DFT results

Nb3WS8 in C2/m; r2SCAN+D3(BJ); density of states within about 0.4 eV of the Fermi level 0.499 states/eV per atom
LaHgO6I in #149; B1WC; calculated band gap 3.10 eV
CoAsS in Pmn21; OFR2; calculated band gap 0.00 eV [expt.: CoAsS (cobaltite, Pca21): band gap 0.5 eV]
RbSnAs in #156; PBEsol; electron effective mass 0.15 m_e